DFT results

Crystal; Symmetry; Theory; Lowest ω_opt(Γ) (< 0 if imaginary) [cm^-1]
Ru3PtAl4; Pmmm; SevenNet-0 (machine-learned potential); 65.89